cubic CoPt$_{7}$ in Fm-3m, no. 225; SCAN (remark: doubtful: it includes the strain energy of another functional's geometry); mixing enthalpy (reference states: Co and Pt, both in space group Fm-3m) -67.30 meV atom⁻¹